DFT (r2SCAN) gives YbCuSb (space group No. 194) a plasma frequency of 2.00 eV, a rms Fermi velocity of 3.99 ×10⁵ m/s, a resistivity times mean free path of 54.5 ×10⁻¹⁶ Ω m², a lowest plasma frequency of 1.00 eV, a highest plasma frequency of 2.34 eV and a resistivity times mean free path along best axis of 41.9 ×10⁻¹⁶ Ω m².